Simulation summary

According to scalar-relativistic CCSD(T), a neutral Ni atom interacting with a neutral Rh atom in vacuum (lowest electronic state found, head-on collision, by centre-of-mass energy) (remark: not checked against measurements; less sure, as one determinant describes the pair poorly) has a r_min at 1 eV of 1.690 Å and a r_min at 3 eV of 1.615 Å.

At the r2SCAN+rVV10 level, a freestanding (111)-oriented Hf0.5Zr0.5O2 thin film 5 cation layers thick, cut from the ferroelectric orthorhombic Pca2_1 phase (polar axis c, Hf and Zr in alternate planes, with 2 H2O taken up on each face and 1 × (H⁺ taken off on the positive face and H⁺ added on the negative face) per 45 Å² cell) (remark: not checked against measurements) shows an out-of-plane distance between metal-ion layers 1 and 2, numbered from the positively poled face of 2.951 Å, an out-of-plane distance between metal-ion layers 2 and 3, numbered from the positively poled face of 2.941 Å, an out-of-plane distance between metal-ion layers 3 and 4, numbered from the positively poled face of 2.949 Å and an out-of-plane distance between metal-ion layers 4 and 5, numbered from the positively poled face of 2.963 Å.

At the HSE06 on r2SCAN geometries level, an In atom (with a share of the trapped electrons; neighbours O at 2.15, 2.19, 2.19 and 2.19 Å; nearest metal Zn at 2.76 Å; 1.76 Å from the defect) at an O vacancy (charge 0; the missing O was bonded to 1 In, 1 Ga and 1 Zn; nearest metals Zn at 1.7 Å, In at 1.8 Å, Ga at 2.4 Å, Zn at 2.9 Å and In at 3.2 Å) in amorphous InGaZnO_x (In/Ga/Zn molar ratio 2/1/2) (remark: such values missed their lab check, which had only other elements; a learned potential made the glass) shows a C_Q (e²qQ/h) of ¹¹⁵In of 359 MHz and an EFG asymmetry parameter η of 0.17.

According to B3LYP-D4/C-PCM, F⁻ attack on a Si(NH2)3-NHBH2 cluster representing SiBN with Si–N bond rupture in aqueous medium (3 further explicit waters, etchant at 1 mol/L, associative path) (remark: this method missed its lab check; ωB97M-V's Si-N barriers are far below those from measured etch rates) has a Gibbs free energy rise ΔG (25 °C, between the two barrier-defining points of ωB97M-V) of 129.4 kJ/mol.

According to PBEsol + Landauer transport, O interstitial at the asymmetric Σ27 (1 -4 1)/(-11 -4 5) grain boundary in bcc Mo (θ = 35.4°) (site ranked 74 of 87 from the most stable by a learned potential, 0.79 solute atoms per nm²) (remark: the same calculation in r2SCAN missed its lab check on pure metals' clean boundaries) has an additional specific resistance due to the solute of 0.051 fΩ m², a resistance-area product of 0.960 fΩ m², a mean electron reflection probability for incidence from the (1 -4 1) grain of 55.1 %, a mean electron reflection probability for incidence from the (-11 -4 5) grain of 54.4 % and a Landauer–Büttiker conductance per unit area of 0.5702 ×10¹⁵ S/m².

According to HSE06 ΔSCF on r2SCAN geometries, an In atom (with a share of the trapped electrons; neighbours O at 2.11, 2.17, 2.28, 2.28 and 2.46 Å; nearest metal Ga at 2.81 Å; 2.15 Å from the defect) at an O vacancy (charge 0; the missing O was bonded to 1 In and 3 Ga; nearest metals Ga at 1.3 Å, In at 2.2 Å, Ga at 2.4 Å, Ga at 3.0 Å and In at 3.5 Å) in amorphous In-Ga mixed oxide with a molar In-to-Ga ratio of 1:5 (remark: not checked against measurements; a learned potential made the glass) has an In 3d XPS binding energy shift vs. the mean over In atoms in the defect-free film of -0.52 eV.

At the r2SCAN ΔSCF level, Si on La's site next to a vacancy of La in hexagonal La2O3 [P-3m1] (charge -2, atom: O with 3 La at 2.28 to 2.31 Å, 2.5 Å from the defect) (remark: such values missed their lab check) shows an O 1s BE shift referenced to the same crystallographic site in the pristine host of -0.59 eV, an O 1s core-level binding energy shift relative to the average over O sites in the perfect crystal of -0.46 eV, an O 1s BE shift due to initial-state effects, relative to the same lattice site in the pristine bulk of -0.57 eV and a final-state relaxation contribution to the O 1s BE shift from the perfect-lattice value at the same site of -0.02 eV.

At the hybrid DFT (HSE06) level, a vacancy of Ga in zinc-blende GaAs [F-43m] (charge -1, spin 1, about C3v symmetry, nucleus: As with 4 Ga at 2.45 to 2.48 Å, 4.13 Å from the atom with the most spin, mean of 6 alike) (remark: probably depends on the cell's size; the isotropic part lacks core polarization; in a test radical the isotropic part was over 25% off the all-electron value) shows a ⁷⁵As A-tensor principal value closest to zero of -0.06 MHz, a ⁷⁵As principal hyperfine coupling constant of intermediate magnitude of -0.46 MHz and a largest-magnitude principal value of the ⁷⁵As hyperfine tensor of 25.6 MHz.

At the ωB97M-V//ωB97X-D3(BJ) level, the gas-phase dissociation Sc(OMe)3 → Sc(OMe)2 + OCH3 (remark: not checked against measurements) shows a BDE at 0 K of 4.84 eV.

According to DFT (r2SCAN), monolayer SnSe (SnS type) (at +2% strain along the zigzag axis with the other axis held, uniform polarization reversal at fixed lattice) (remark: not checked against measurements) has an activation barrier for polarization switching of 112.21 meV per 4-atom cell.

At the B2GP-PLYP-D3(BJ)//ωB97X-D3(BJ) level, the gas-phase dissociation InMe2(CH2SiMe3) → InMe(CH2SiMe3) + CH3 (remark: not checked against measurements) shows a BDE at 0 K of 2.63 eV.

According to HSE06 (partly with r2SCAN force constants) + T-matrix and Boltzmann transport, Ni at the Ga position in GaN (gallium nitride) (neutral, 3 unpaired electrons, 1e20 defects/cm³) (remark: the same calculation in r2SCAN missed its lab check; leaves out scattering by the defect's spin or reorientation) has an avg. phonon-defect relaxation rate 1/τ_def (f = 1 THz) of 0.0048 ns⁻¹, an avg. phonon-defect relaxation rate 1/τ_def (f = 1.5 THz) of 0.025 ns⁻¹, an avg. phonon-defect relaxation rate 1/τ_def (f = 2 THz) of 0.082 ns⁻¹, an avg. phonon-defect relaxation rate 1/τ_def (f = 3 THz) of 0.44 ns⁻¹, an avg. phonon-defect relaxation rate 1/τ_def (f = 4 THz) of 1.5 ns⁻¹ and an avg. phonon-defect relaxation rate 1/τ_def (f = 6 THz) of 4.0 ns⁻¹.

At the r2SCAN with semicore states level, an O atom (bonded to 1 In, 1 Ga and 2 Zn at 1.95 to 2.10 Å) in amorphous InGaZnO_x (In/Ga/Zn molar ratio 1/2/1) (defect-free, quenched sample 2) (remark: such values missed their lab check; a learned potential made the glass) shows a ¹⁷O quadrupole coupling C_Q (eQV_zz/h) of 3.95 MHz.

According to r2SCAN+rVV10, HF adsorbed on bare α-MoO3(010) (coverage 0.77 per nm², intact) has a minimum H-bond length, adsorbate F-H···O (H···acceptor distance) of 1.89 Å and a largest Δd(F-H) on adsorption of 0.010 Å.

At the HSE06-D3(BJ)//r2SCAN+rVV10 level, the reaction hexyne → C6H10(HO)* (in which the surface's Si-O bond parts, with what it took from the surface in brackets; hexyne = 3-hexyne) on amorphous SiO2 with 4.1 OH per nm² (1.45 nm² cell) (remark: r2SCAN+rVV10 missed its lab check on barriers; one patch of a glass that a learned potential made; the slab has a lower form) shows an activation barrier relative to the adsorbed state of 2.16 eV and a saddle-point energy relative to the isolated reactants of 1.23 eV.

According to harmonic transition-state theory on rev-vdW-DF2, Si2H6(ads) → SiH3SiH2(ads) + H(ads) on Si-terminated Mo3Si(110) (remark: this method missed its lab check on barriers; the barrier may be too low, as DFT didn't follow the whole path) has a log10 of the reactive sticking probability at 300 °C of 0.0.

According to ωB97M-V//ωB97X-D3(BJ), the reaction InCl(OH)(g) → InCl(g) + OH(g) (remark: not checked against measurements) has a BDE at 0 K of 1.61 eV.

According to ωB97M-V//ωB97X-D3(BJ), N2H⁺ → N⁺ + NH in the gas phase (parent molecule: diazenyl radical) (remark: not checked against measurements) has a fragmentation energy at 0 K of 12.32 eV.

According to DFT (r2SCAN), the coincidence interface of Mo(110) with two sheets of graphene (matched at 16:22 surface cells, rotated by 6.2°, graphene strained by -0.1% and -2.6%) (remark: this method missed its lab check; an idealized interface; a lower structure may exist) has a work of adhesion (W_adh) of 0.40 J m⁻².

According to r2SCAN ΔSCF on HSE06 geometries, a Si atom (bonded to 4 N at 1.69 to 1.74 Å; 5.0 Å into the amorphous Si3N4 from the interface at the N face (000-1) of Al0.25Ga0.75N) in a stack of Si3N4/Al0.25Ga0.75N system (polar Al0.25Ga0.75N orientations) (remark: atoms' shifts narrowly missed their lab check; one small model of the interface; the frozen core made Si's shifts 12% too large in test molecules) has a core-level shift (CLS) of Si 2p from its mean binding energy at interior sites of the amorphous Si3N4 of -0.45 eV.

According to RPBE//r2SCAN+rVV10, the reaction SiH2Cl2(g) → SiHCl2* + H* (dissociative adsorption) at the two atoms of one dimer (bare Si and bare Si) on bare silicon (001) wafer surface, 2×1 reconstructed (2.36 nm² cell) (remark: r2SCAN+rVV10 missed its lab check on barriers) has an Ea from the adsorbed state of 0.24 eV, an energy of the transition state above the separated reactants of 0.35 eV, a backward reaction barrier of 2.00 eV and an overall energy barrier (largest rise from any state to a later one) of 0.35 eV.

At the ωB97M-V/SMD//B3LYP-D4 level, attack by H2O2, with retention of its O–O bond, that ruptures the Ga–O bond of a Ga(OH)F(H2O)-OGa(OH)2(H2O) cluster representing Ga2O3 in aqueous medium (3 further explicit waters, etchant at 1 mol/L, a path on which the metal first binds the new group) (remark: this method missed its lab check; the metal has fewer neighbors than in many solids, so may react far more easily than its film; the metal may hold too few waters; ωB97M-V's barriers on metals are below measured ones; forms with a further bridge, which can be much lower, were left out) shows a Gibbs energy of activation at 25 °C taken as the largest increase from the reactants or any preceding minimum of 48.0 kJ/mol and a log10(k_Eyring/s⁻¹) per bond at 25 °C with 1 mol/L etchant of 4.4.

At the r2SCAN+rVV10 level, an isolated Cd atom on unsupported graphene with a carbon divacancy (at its deepest site) shows an out-of-plane distance from the center plane of the sheet of 0.34 Å, a net atomic charge of Cd from Bader analysis of 0.94 e, a Cd magnetic moment (Hirshfeld) of 0.00 Bohr magnetons, a total spin magnetic moment of 0 Bohr magnetons and a minimum Cd–C distance of 2.02 Å.

At the rev-vdW-DF2 level, subsurface interstitial F under the W(110) surface (1.8 F atoms/nm², most stable site 2.15 to 4.3 Å deep) shows a frequency ν of the softest of the three localized F modes with the host held fixed of 401 cm⁻¹, a F local vibrational mode (LVM) frequency, middle of three, host frozen of 561 cm⁻¹ and a frequency ν of the stiffest of the three localized F modes with the host held fixed of 567 cm⁻¹.